Simulation summary

- clean monoclinic HfO2(-111) slab, F atom (in C5HF6O2; bonded to C, and to Hf of the surface) of reacted hexafluoroacetylacetone (enol) (split into C5HF6O2 (on Hf) and H (on O)), coverage 0.76 × 10¹⁴ cm⁻²: HSE06 ΔSCF on r²SCAN+rVV10 geometries (remark: not checked against measurements; other products may be lower) chemical shift ΔEb of the F 1s photoelectron line against C-bonded F (1.34 Å from its heavy-atom neighbour) in hexafluoroacetylacetone vapour -0.77 eV
- bare Si(100), with buckled dimers (p(2×2)), F atom (bonded to C; one of 3 alike) of intact adsorbed CF3COOH, coverage 0.85 per nm²: HSE06 ΔSCF on r²SCAN+rVV10 geometries (remark: not checked against measurements; at best metastable, as a reacted form is lower) F 1s core-electron binding energy shift (ΔCEBE) relative to F bound to C in an isolated CF3COOH molecule -1.85 eV
- alpha-quartz SiO2 (#154), C(Si)–F(O) center, charge -1, atom: F with 1 Si at 1.66 Å, part of the defect: r²SCAN ΔSCF (remark: such values missed their lab check, which had only other elements) F 1s core-level shift with respect to F_O in the +1 charge state -6.38 eV, initial-state contribution to the F 1s core-level shift relative to substitutional F on the O site in charge state +1 -6.16 eV, F 1s XPS shift due to final-state effects (referenced to fluorine substituting for oxygen in the +1 charge state) -0.22 eV
- InGaZnO4 (amorphous, 6.9 surface OH per nm²), F atom (in F6Mo; bonded to Mo, and to Zn of the surface) of reacted MoF6 (turned into F6MoO (with O from the slab, on In and Zn)), coverage 0.86 × 10¹⁴ cm⁻²: HSE06 ΔSCF on r²SCAN+rVV10 geometries (remark: not checked against measurements; one small patch, and a learned potential made the glass; the surface is metastable, as it has a lower form; other products may be lower) F 1s core-electron binding energy shift (ΔCEBE) relative to F bound to Mo in an isolated MoF6 molecule -3.29 eV
- sapphire (Al2O3), Cl(O)–F(O) center, charge 0, atom: F with 2 Al at 1.75 to 1.88 Å and 2 O at 2.28 Å, part of the defect: PBEsol ΔSCF on r²SCAN geometries (remark: such values missed their lab check, which had only other elements) F 1s core-level shift with respect to F_O in the +1 charge state -2.64 eV